When chlorine occupying aluminum sites at a Σ7 (321)/[-111] symmetrical tilt boundary in RuAl with the CsCl structure (1.0 solute atoms per nm²) is calculated with DFT (PBEsol) (remark: not checked against measurements), the lowest segregation energy relative to the same kind of site in bulk RuAl (negative if bound) is -0.91 eV.